LiTiPdGa (F-43m) / LDA / formation energy: -0.63 eV/atom
IrPTe (P213, cubic) / WC (remark: doubtful: it includes the strain energy of another functional's geometry) / formation energy: -0.52 eV/atom
LaHgBiO (P4/nmm) / PBEsol / formation energy: -1.58 eV/atom
CuInSnS4 (I-4, tetragonal) / PET-OMAD-S+D3(BJ) (machine-learned potential) / formation energy: -0.52 eV/atom
TiN / RPA@r²SCAN / formation energy: -1.76 eV/atom [observed: formation enthalpy -338 kJ/mol (rock-salt (B1), 293 K)]
CuGeNO (Pmmn, orthorhombic) / HSE06 / formation energy: -0.22 eV/atom
KNa4CuO2Se (P4/mmm) / LDA / formation energy: -1.20 eV/atom
ordered SnS0.25Se0.25Te0.5 (Pmm2, orthorhombic) / r2SCAN / formation energy: -0.31 eV/atom
TaPdTe3S (P3m1, trigonal) / BEEF-vdW / formation energy: -0.21 eV/atom
V2NiPd5 (I4/mmm, tetragonal) / LDA (remark: doubtful: it includes the strain energy of another functional's geometry) / formation energy: -0.16 eV/atom
Au6Pd (P4/mmm) / r²SCAN+rVV10 / formation energy: 0.01 eV/atom
RbLi2F3 (Immm, orthorhombic) / RPA@r²SCAN / formation energy: -3.05 eV/atom
Ti2Ni2Ga (Cmmm, orthorhombic) / HSE06 (remark: doubtful: it includes the strain energy of another functional's geometry) / formation energy: -0.42 eV/atom
RbScTe2 (P63/mmc, hexagonal) / r2SCAN / formation energy: -1.48 eV/atom
NbNiAl (F-43m) / RPA@r²SCAN / formation energy: -0.34 eV/atom
ordered Hg0.5Zn0.5S0.5Te0.5 (I212121, orthorhombic) / WC (remark: doubtful: it includes the strain energy of another functional's geometry) / formation energy: -0.36 eV/atom